- BaScAgSe3 [P21/m], +1.6% biaxial strain in the (001) plane: HSE06 calculated lowest direct band-gap energy E_dir 1.681 eV
- Cd4Mg3ZnS2Te6 [Cm], +4.5% shear strain between [010] and [100]: r2SCAN50 calculated lowest direct band-gap energy E_dir 3.935 eV